Simulation summary

Mg2LaHgP3 [P63/mmc], +2.4% uniaxial strain along [11-20], other dimensions held by DFT (PBEsol) → energy relative to the unstrained cell 4.863 meV/atom, uniaxial stress, positive in tension 2.880 GPa
wurtzite ZnTe, +1.12% shear strain between [1-100] and [11-20] by BLYP → energy relative to the unstrained cell 0.222 meV/atom, shear stress 0.216 GPa
MgZn5S2Se4 [Cm, #8], -1% uniaxial strain along [001] by DFT (PBEsol) → energy relative to the unstrained cell 0.681 meV/atom, uniaxial stress, positive in tension -0.995 GPa
SrNiAuCd [R3m, #160], +1.5% biaxial strain in the (11-20) plane by SevenNet-l3i5 (machine-learned potential) → energy relative to the unstrained cell 2.324 meV/atom, mean in-plane stress, positive in tension 1.015 GPa
wurtzite-stannite Cu2CdSiSe4, +6.75% shear strain between [100] and [001] by DFT (PBEsol) → energy relative to the unstrained cell 6.849 meV/atom, shear stress 1.472 GPa
GaAlN2 [I-42d], -1.5% biaxial strain in the (001) plane by PET-OMat-S (machine-learned potential) → energy relative to the unstrained cell 4.528 meV/atom, mean in-plane stress, positive in tension -4.402 GPa
BeTe [F-43m, #216], +1.5% uniaxial strain along [001] by DFT (PBEsol) → energy relative to the unstrained cell 1.114 meV/atom, uniaxial stress, positive in tension 1.193 GPa
Sc3Te2Se [P-3m1], -4.5% uniaxial strain along [0001], other dimensions held by MACE-MPA-0 (machine-learned potential) → energy relative to the unstrained cell 14.41 meV/atom, uniaxial stress, positive in tension -4.453 GPa
3R-WS2 [R3m], +1.5% shear strain between [1-100] and [11-20] by PET-OMAD-S+D3(BJ) (machine-learned potential) → energy relative to the unstrained cell 1.172 meV/atom, shear stress 1.506 GPa
In5SnSb3Te [P1, #1], -2.4% uniaxial strain along [010] by DFT (PBEsol) → energy relative to the unstrained cell 2.892 meV/atom, uniaxial stress, positive in tension -1.121 GPa
PbFCl-type BaFCl, +2.4% shear strain between [001] and [110] by PET-MAD-S 1.6 (machine-learned potential) → energy relative to the unstrained cell 0.872 meV/atom, shear stress 0.481 GPa
CsRbSbF5 [Amm2, #38], +1.6% biaxial strain in the (100) plane by DFT (PBEsol) → energy relative to the unstrained cell 0.722 meV/atom, mean in-plane stress, positive in tension 0.344 GPa